Simulation summary

At the r2SCAN meta-GGA level, V_O with 2 added F near the a-HfO2/a-Al2O3 interface (in the amorphous Al2O3, 0.1 Å away from interface 1) (remark: one site in one model; the defect moves or rebonds away from this site; a lower structure may be missing; includes a wider rearrangement of the stack; its depth differs with its charge; not checked against measurements) shows a passivation reaction energy referenced to F2 molecules, with the Fermi level at mid-gap of amorphous HfO2 (negative = exothermic) of -8.27 eV and a passivation reaction energy using 2 HF as the source and giving off H2 (negative for exothermic), with EF at mid-gap of amorphous HfO2 of -2.64 eV.

According to r2SCAN meta-GGA, F-decorated O vacancy near the interface of amorphous HfO2 on amorphous InGaZn4O7 (in the amorphous HfO2, 0.2 Å away from interface 1) (remark: one site in one model; the defect moves or rebonds away from this site; a lower structure may be missing; its depth differs with its charge; not checked against measurements) has a passivation reaction energy referenced to F2 molecules, with the Fermi level at mid-gap of amorphous InGaZn4O7 (negative = exothermic) of -2.55 eV and an energy change on passivation from HF, evolving 1/2 H2, with the Fermi level at midgap of amorphous InGaZn4O7 (exothermic < 0) of 0.27 eV.

At the HISS level, an O vacancy with added F near the Al2O3/GaN(0001) interface (amorphous Al2O3 on GaN(000-1) (N face), interface no. 2, 1.1 Å from the interface into the Al2O3) (remark: one site in one model; the defect moves or rebonds away from this site; not checked against measurements) shows a reaction energy ΔE of passivation by atom exchange with F2 molecules, for a Fermi level in the middle of the GaN band gap (ΔE < 0 if exothermic) of -6.31 eV and a passivation energy E_pass (HF in, 1/2 H2 out, negative = exothermic) at midgap Fermi level of GaN of -3.27 eV.

At the HSE06 hybrid DFT level, a •N≡Ga3 dangling bond with an added F, near the interface of SiO2 on polar-face GaN (1.1 Å into the GaN from its (000-1) nitrogen-face interface with SiO2 (interface 2)) (remark: one site in one model; the site was built around H, so may be tight; a lower structure may be missing; not checked against measurements) shows a reaction energy ΔE of passivation by atom exchange with F2 molecules, for a Fermi level in the middle of the GaN band gap (ΔE < 0 if exothermic) of -1.45 eV and a passivation energy E_pass (HF in, 1/2 H2 out, negative = exothermic) at midgap Fermi level of GaN of 1.46 eV.

According to r2SCAN meta-GGA, an O-vacancy center plus extra F in the near-interface region of the Si4O5N2/Si(001) structure (in the amorphous Si4O5N2, 4.7 Å away from interface 1) (remark: one site in one model; its depth differs with its charge; not checked against measurements) has a ΔE_pass (molecular F2 reference, EF at Si midgap, negative if exothermic) of -5.10 eV and a passivation reaction energy ΔEr (products minus reactants, HF source, 1/2 H2 by-product, EF at mid-gap of Si) of -2.28 eV.

According to r2SCAN meta-GGA, a regular Si-Si bond with added 2 F near the interface of SiO2 on relaxed Si0.5Ge0.5(001) (Si0.5Ge0.5 side of interface 2, d = 0.7 Å) (remark: one site in one model; not checked against measurements) has a reaction energy ΔE of passivation by atom exchange with F2 molecules, for a Fermi level in the middle of the Si0.5Ge0.5 band gap (ΔE < 0 if exothermic) of -7.91 eV and a passivation reaction energy (negative if exothermic) from 2 HF, releasing H2 (Fermi level at mid-gap of Si0.5Ge0.5) of -2.28 eV.

According to HSE06 hybrid DFT, F-decorated O vacancy near the interface of amorphous ZrO2 on amorphous SiO2 (in the amorphous ZrO2, 1.2 Å away from interface 1) (remark: one site in one model; the defect moves or rebonds away from this site; a lower structure may be missing; includes a wider rearrangement of the stack; its depth differs with its charge; not checked against measurements) has a passivation reaction energy referenced to F2 molecules, with the Fermi level at mid-gap of amorphous ZrO2 (negative = exothermic) of -3.75 eV and an energy change on passivation from HF, evolving 1/2 H2, with the Fermi level at midgap of amorphous ZrO2 (exothermic < 0) of -0.85 eV.

At the HSE06 hybrid DFT level, a near-interface V_As–F defect at Al2O3 on the cation-terminated In0.5Ga0.5As(001) surface (4.9 Å into the In0.5Ga0.5As from interface 1, its upper cation-terminated (001) face against Al2O3) (remark: one site in one model; includes a wider rearrangement of the stack; not checked against measurements) shows a reaction energy ΔE of passivation by atom exchange with F2 molecules, for a Fermi level in the middle of the In0.5Ga0.5As band gap (ΔE < 0 if exothermic) of -3.96 eV and a passivation energy E_pass (HF in, 1/2 H2 out, negative = exothermic) at midgap Fermi level of In0.5Ga0.5As of -1.05 eV.

At the HSE06 hybrid DFT level, a V_N–2F complex near the interface of Si3N4 on the polar GaN faces (1.4 Å into the GaN from its (0001) gallium-face interface with Si3N4 (interface 1)) (remark: one site in one model; the defect moves or rebonds away from this site; not checked against measurements) shows a reaction energy ΔE of passivation by atom exchange with F2 molecules, for a Fermi level in the middle of the GaN band gap (ΔE < 0 if exothermic) of -7.04 eV and a passivation reaction energy (negative if exothermic) from 2 HF, releasing H2 (Fermi level at mid-gap of GaN) of -1.23 eV.